DFT results

At the r²SCAN level, Cd₂ZnSe₃ [Imm2, no. 44] shows a net magnetic moment μ of 0.00 Bohr magnetons per atom.
According to r²SCAN, Zr₃Ge₂ [P4/mbm, no. 127] has a net magnetic moment μ of 0.00 Bohr magnetons per atom.
According to r²SCAN, Pr2Fe2Si2C [C2/m] (remark: 4f moments left out) has a net magnetic moment μ of 0.00 Bohr magnetons per atom.
According to r²SCAN, YFe₄Ge₂ [P4₂/mnm, no. 136] has a net magnetic moment μ of 1.41 Bohr magnetons per atom.
At the r²SCAN level, ZrNi₄Sn [F-43m, no. 216] shows a net magnetic moment μ of 0.11 Bohr magnetons per atom.
At the r²SCAN level, TiNiAs [Pnma, no. 62] shows a net magnetic moment μ of 0.00 Bohr magnetons per atom.
According to r²SCAN, Li₈Ti₄O₁₁ [P1, no. 1] has a net magnetic moment μ of 0.00 Bohr magnetons per atom.
According to r²SCAN, Pd₅PbAs [P4/mmm, no. 123] has a net magnetic moment μ of 0.00 Bohr magnetons per atom.
According to r²SCAN, Zr₂MoIn [P4/mmm, no. 123] has a net magnetic moment μ of 0.00 Bohr magnetons per atom.
At the HSE06 level, YZnPO [R-3m, no. 166] shows a net magnetic moment μ of 0.00 Bohr magnetons per atom.
According to r²SCAN+rVV10, Ge3Te2S [P-3m1] has a net magnetic moment μ of 0.00 Bohr magnetons per atom.
According to r²SCAN+U, Fe₉Ti₃O₁₆ [P-1, no. 2] has a net magnetic moment μ of 0.07 Bohr magnetons per atom.